Calculated properties

crystal  space group  case  theory  remark  result
O_i point defect near the interface of a-HfO₂ on a-InGaZn₄O₇  -  site in a-InGaZn₄O₇ at 0.5 Å from interface no. 1, bound to 2 O in the +2 state and to 2 Hf plus 1 Zn in the -2 state  HSE  one site in one model; shallow levels aren't counted; includes a wider rearrangement of the stack; the defect moves or rebonds away from this site; its depth differs with its charge  stable charge with the Fermi level at the VBM of amorphous InGaZn4O7 2 e; stable charge with the Fermi level at the CBM of amorphous InGaZn4O7 -2 e
WC  P-6m2  randomly placed Ta atoms on W sites, 2.9 per 100 lattice sites, or 6% of the W sites  r²SCAN on PBEsol geometries  -  density of states at the Fermi level 0.18 states/(eV atom)
bulk SiGe (F-43m) in which Zn substitutes for 6.25% of the Ge (N_Zn = 1.5×10²¹ cm⁻³)  -  neutral dopants arranged periodically in an ordered alloy, fixed undoped r2SCAN cell, without spin-orbit interaction  r²SCAN  the same calculation in HSE06 missed its lab check  optical effective mass (undoped host with as many holes in rigid bands) 0.390 m_e; unscreened plasma energy (undoped host with as many holes in rigid bands) 3.22 eV
W  Pm-3n  dissolved V  PBEsol on r²SCAN geometries  the same calculation in r2SCAN missed its lab check on differences between solutes  equilibrium activation energy of diffusion by vacancies, from its most stable site 6.47 eV
a shorted capacitor of polar (Pca21) Hf0.5Zr0.5O2 (001) between Ni(001) electrodes  -  10 cation planes thick, ordered alloy, fcc Ni strained to fit the film, abrupt single-domain model, polarization counted from cubic fluorite  RPBE on r²SCAN+rVV10 geometries  not checked against measurements  out-of-plane electric field in the film (negative if it opposes the polarization) 2.1 MV/cm
beta-N₄Si₃  -  Si_{N}–Al_{Si}, global-minimum configuration found for each charge state  r²SCAN  the pair may not be bound; not checked against measurements  lowest principal value of the elastic dipole (positive if it expands the crystal) (charge -2, Fermi level at the valence band top) 11.2 eV; middle principal value of the elastic dipole (positive if it expands the crystal) (charge -2, Fermi level at the valence band top) 27.5 eV; highest principal value of the elastic dipole (positive if it expands the crystal) (charge -2, Fermi level at the valence band top) 35.0 eV
bare gold (111) substrate  -  band of the symmetric N-C stretch of CH3 bonded to N (one mode per cell) at the reacting site after the step SiMe3(NMe2) → SiMe3* + NMe2*, A_cell = 1.2 nm²  r²SCAN+rVV10  not checked against measurements; the real surface's full reconstruction is left out; the product may have lower forms  infrared intensity (per cell, field normal to the surface) 14 km/mol
Co  Fm-3m  free-standing 3 nm thick (111) film, 15 atomic layers  r²SCAN on rescaled PBEsol geometries  this method missed its lab check on elements' work functions  work function 5.08 eV
a-InGaZnO (In:Ga:Zn = 1:3:6)  -  H atom (of a hydroxyl; nearest O at 0.989 and 1.76 Å; its O has Zn at 2.02 Å (which has 4 O), Zn at 2.08 Å (4 O), In at 2.46 Å (5 O)) at interstitial H (charge +1; as a hydroxyl; nearest metals Zn at 2.2 Å, Zn at 2.4 Å, Ga at 2.4 Å, In at 2.7 Å and Zn at 2.8 Å)  HSE06 on r²SCAN geometries  such values missed their lab check, which had only other elements; a learned potential made the glass  quadrupole coupling C_Q of ²H 0.225 MHz; field-gradient asymmetry η 0.04
reaction Al(N(CH3)2)3* + Ni(tmeda)Cl2* → Al(N(CH3)2)3Cl* + Ni(tmeda)Cl* on Al-terminated NiAl(100)  -  tmeda: tetramethylethylenediamine  harmonic transition-state theory on rev-vdW-DF2  this method missed its lab check on barriers; a much lower path may exist  log10 of the forward rate constant in s⁻¹ (200 °C, per site at unit coverages) -9.5; log10 of the forward rate constant in s⁻¹ (300 °C, per site at unit coverages) -5.3; log10 of the forward rate constant in s⁻¹ (400 °C, per site at unit coverages) -2.4; log10 of the backward rate constant in s⁻¹ (300 °C, per site at unit coverages) -3.7
near-interface O vacancy with N incorporated in an amorphous Al₂O₃/bixbyite In₂O₃(001) stack  -  depth into In₂O₃ (bixbyite) from interface 1: 2.4 Å  r²SCAN  one site in one model; the passivant doesn't stay bonded at the defect; includes a wider rearrangement of the stack; an unsure charge correction; not checked against measurements  binding energy (positive if bound) relative to a free N atom (Fermi level at the VBM of bixbyite In2O3) 4.18 eV
the reaction CH3CH2I* → CH3CHI* + H* on Rh(111) precovered with 3.0 PF3 per nm²  -  1.01 nm² cell  harmonic transition-state theory on rev-vdW-DF2  this method missed its lab check on clean surfaces' barriers; the barrier may be too high, as the path starts above the reactants' lowest state; any barrier to entering the layer is left out; only an estimate, as no saddle converged; may be too fast, as any rise to the separated fragments isn't counted; a reactant or product has no intact minimum; further bonds break past the saddle  log10 of the reaction probability per collision from the gas (300 °C, if the layer doesn't block it) 0.0
rutile O₂Sn  -  Ni_{Sn} center, charge -1, spin 3/2, about D2h symmetry, nucleus: O with 1 Ni at 2.03 Å and 2 Sn at 2.03 to 2.04 Å, 2.03 Å from the atom with the most spin, mean of 4 alike  r²SCAN on HSE06 geometries  the ground state is unsure; in a test radical the isotropic part was over 25% off the all-electron value  isotropic ¹⁷O hyperfine coupling a -22.2 MHz; axial ¹⁷O hyperfine coupling b (A∥ = a + 2b) -5.21 MHz
Y₂O₃(111) (bixbyite, fluorinated, 3.1 bridging F/nm²)  -  etch step *YF + HF(g) → *YF-F + H (on 1 O), where F is shared with Y and Y (HF splitting its H-F bond), at a site with one Y that starts bonded to O at 2.21, O at 2.27, O at 2.30, O at 2.32, O at 2.34 and F at 2.40 Å, 1.94 nm² cell  r²SCAN+rVV10  not checked against measurements; no saddle was found  activation barrier (from the start of the path) 0.00 eV
wurtzite ZnO  P63mc  Au on Zn's site, net spin 1 μB at charge +2 and 0 μB at charge +1  r²SCAN  one charge would lose its carrier to a band; depends on the cell's size; this method missed its lab check  transition level above valence band (+2/+1) -0.41 eV; transition level below conduction band (+2/+1) 1.66 eV
GaN  P63mc  B on Ga's site at the threading edge (a-type) dislocation, Burgers vector 1/3⟨11-20⟩, line along [0001], glide plane (1-100), core structure: 8 ring, one defect per 10.4 Å of line  dielectric-dependent r²SCAN hybrid on r²SCAN geometries  the same calculation in r2SCAN missed its lab check in Si  binding energy to the dislocation (positive if they attract, charge 0) 3.99 eV
oxygen vacancy near the interface of (0001)-oriented GaN with Al₂SiO₅  -  3.7 Å on the Al₂SiO₅ side of interface 2 (N-face GaN(0001̄)/a-Al₂SiO₅), 1 Al + 1 Si coordinated site  TASK  one site in one model; shallow levels aren't counted; includes a wider rearrangement of the stack; a lower structure may be missing  stable charge with the Fermi level at the VBM of GaN 2 e; stable charge with the Fermi level at the CBM of GaN 0.00 e
InGaZnO₄ quenched into the amorphous state at 3 K ps⁻¹  -  O atom (bonded to 2 In and 2 Ga; 3.37 Å from the defect) at an O vacancy holding two H (charge 0; as two H on metals; the missing O was bonded to 2 In and 2 Zn; nearest metals In at 2.0 Å, Zn at 2.0 Å, Zn at 2.2 Å, In at 2.7 Å and Ga at 3.3 Å)  LAK on r²SCAN geometries  such values missed their lab check; a learned potential made the glass  quadrupole coupling C_Q of ¹⁷O -1.85 MHz
α-Al₂O₃  #167  Y_{Al}–Hf_{Al}, charge +1, atom: Y with 9 O at 2.05 to 2.96 Å, part of the defect  r²SCAN  -  Bader charge of Y (ground state) 2.16 e
gas-phase ion-pair formation e⁻ + PMe2(OiPr) → PMe2⁻ + OiPr⁺ (rearranged) + e⁻  -  -  PBE0-D3(BJ)//ωB97X-D3(BJ)  not checked against measurements  thermochemical threshold energy at 0 K 8.64 eV
CdS  F-43m  in tension along [100], other stresses relaxed  r²SCAN  -  volume change (at 1% tensile strain) 0.1 %; volume change (at 2.5% tensile strain) 0.3 %; volume change (at 5% tensile strain) 0.6 %; volume change (at 7.5% tensile strain) 0.9 %; volume change (at 10% tensile strain) 1.2 %; volume change (at 12.5% tensile strain) 1.6 %
a-InGaZnO (In:Ga:Zn = 1:3:2)  -  O atom (bonded to 2 Ga and 1 Zn; to 3 Ga and 1 Zn without the defect; 3.20 Å from the defect) at an O vacancy with one H 2.5 Å away (charge -1; as H on metal; the missing O was bonded to 2 In, 1 Ga and 1 Zn; the metals nearest to the vacant site are In at 1.8 Å, In at 1.9 Å, Ga at 2.3 Å, Zn at 2.5 Å and Zn at 3.7 Å)  r²SCAN  not checked against measurements; a learned potential made the glass; metals trap two of the electrons, and in HSE06 such forms are almost never as stable as charge +1; without the cell's charged background, about 0.2 eV higher per unit of positive charge; with the core hole its sign may differ  initial-state O 1s binding-energy shift (relative to its element's mean in the defect-free film) 0.09 eV; initial-state O 1s binding-energy shift (relative to the same atom without the defect) -0.03 eV
reaction N₂O* → N₂* + O* on Ru(0001) precovered with 0.6 p-cymene per nm²  -  1.59 nm² cell, cymene: p-cymene  harmonic transition-state theory on r²SCAN+rVV10//rev-vdW-DF2  the same calculation in rev-vdW-DF2 missed its lab check on clean surfaces' barriers; any barrier to entering the layer is left out  log10 of the reaction probability per collision from the gas (300 °C, if the layer doesn't block it) 0.0
H-covered Ge(001)-2×1  -  reaction GaCH3(g) + H* → GaH(CH3)* (insertion in a surface bond) at a surface Sn atom next to Ge, lateral cell area of 2.56 nm²  transition-state theory on RPBE//r²SCAN+rVV10  not checked against measurements  log10 of the rate of crossing the barrier in s⁻¹ (from the gas at 1 Torr, per free site, 300 °C) -1.1; log10 of the rate of crossing the barrier in s⁻¹ (from the gas at 1 Torr, per free site, 400 °C) -0.6; log10 of the rate of crossing the barrier in s⁻¹ (from the gas at 1 Torr, per free site, 500 °C) -0.2
α-cristobalite SiO₂(101) with a single-silanol density of 4.9 nm⁻²  -  band of the O-H stretch of weakly hydrogen-bonded OH bonded to Hf and Si (one mode per cell) at the reacting site after the step O-HfBr3* + H2S → O-HfBr2(SH)* + HBr (earlier: HfBr4 binds at O-H and loses Br as HBr), A_cell = 1.6 nm²  rev-vdW-DF2  such values missed their lab check in r2SCAN+rVV10; the product may have lower forms  harmonic wavenumber 3452 cm-1
ordered Hf₀.₅Zr₀.₅O₂  #7  W_{Hf}–Al_{Zr}, ordered alloy, lowest-energy configuration for each charge state  HSE  the supercell may bias an open shell's anisotropy; it may have changed its form; a charge isn't stable at this strain; not checked against measurements  change in formation energy at +2% biaxial strain in the (001) plane (charge 0) 242 meV
tetragonal P42/nmc Hf₀.₅Zr₀.₅O₂ in which N replaces 3.12% and F replaces 3.12% of the anions  -  stress-free, Hf₁₆Zr₁₆O₆₀N₂F₂ SQS supercell, one configuration  LDA  the same calculation in r2SCAN+rVV10 missed its lab check; the tetragonal cell is distorted, and is tetragonal only on average  energy relative to the polar Pca21 phase 43.2 meV per formula unit
Si(110) with H beyond one per top Si atom, the excess being 3.2 per nm²  -  recoil ejection of H from the surface, outward normal impulse on an outermost hydrogen atom bound to 1 surface silicon atom, recoil energy 4.327 eV, one trajectory in a 1.25 nm² simulation cell at 0 K  r²SCAN molecular dynamics  -  gain in potential energy (at 1.93 fs) 0.80 eV; gain in potential energy (at 4.21 fs) 2.12 eV; gain in potential energy (at 7.22 fs) 3.09 eV; gain in potential energy (at 11.19 fs) 3.51 eV; gain in potential energy (at 17.86 fs) 3.76 eV
O_i point defect near the interface of a-Al₂O₃ on a-In₃GaZn₂O₈  -  site in a-Al₂O₃ at 1.5 Å from interface no. 2, bound to 2 O in the +2 state and to 2 Al plus 1 Ga in the -2 state  HSE  one site in one model; its depth differs with its charge; this method missed its lab check  transition level above valence band of amorphous In3GaZn2O8 (+1/0) 0.87 eV; transition level below conduction band of amorphous In3GaZn2O8 (+1/0) 1.39 eV; transition level above valence band of amorphous Al2O3 (+1/0) 1.31 eV; transition level below conduction band of amorphous Al2O3 (+1/0) 4.13 eV
GeH(GeH₃)(OH)-GeH₃ + F⁻ + NH₄⁺ in water, Ge-Ge bond cleavage (cluster model of germanium)  -  3 additional explicit water molecules, 1 M preassociated etchant, direct pathway without adduct formation  r²SCAN-D4/SMD//B3LYP-D4  this method missed its lab check; ωB97M-V's barriers for Ge and SiGe are far above those from measured etch rates  Gibbs energy barrier at 25 °C (largest rise from the reactants or any minimum reached first) 117.1 kJ/mol; log10 of the Eyring rate per bond in s⁻¹ (25 °C, 1 mol/L of preassociated etchant) -7.7
bond scission SiCl₄* → SiCl₃* + Cl* on Ru/Si-terminated CsCl-structure RuSi(110) bearing 3.1 coadsorbed PF₃ per nm²  -  lateral cell area: 0.97 nm²  RPBE//rev-vdW-DF2  DFT didn't follow the whole path  energy of the transition state relative to the gas-phase reactant 2.38 eV
LaF₃(0001)  -  ligand transfer F* + SiHCl(CH3)2 → H* + SiFCl(CH3)2, which hands H to a top La atom (originally bonded to 9 F), A = 1.33 nm² per surface cell  RPBE//r²SCAN+rVV10  not checked against measurements  adsorption energy before reaction (negative if bound) 0.38 eV; reaction energy (from the separated reactants to the separated products) 0.98 eV; reaction energy (from the separated reactants to the adsorbed products, before desorption) 1.08 eV; desorption energy of the gaseous product -0.09 eV